Computed values

Crystal; Space group; Method; Remark; Energy of formation [eV/atom]
Be2CdPbSe4; I-4; mBEEF; -; -0.62
Ir10VTa; C2/m, No. 12; PET-OMat-S (machine-learned potential); -; -0.36
CdPtAgAu5; Immm; PBEsol+SOC; doubtful: it includes the strain energy of another functional's geometry; -0.04
Ga2Fe2La; I4/mmm, No. 139; WC; doubtful: it includes the strain energy of another functional's geometry; -0.23
ordered In0.25Al0.75As0.25Sb0.75; Pm, No. 6; PET-MAD-S 1.6 (machine-learned potential); -; -0.29
SrLaZnNbO6; P1; LDA; doubtful: it includes the strain energy of another functional's geometry; -3.08
BaTaNO2; P4mm; SevenNet-0+D3(BJ) (machine-learned potential); -; -2.45
ordered Mo0.5W0.5SeTe; P3m1, No. 156; SCAN+rVV10; -; -0.35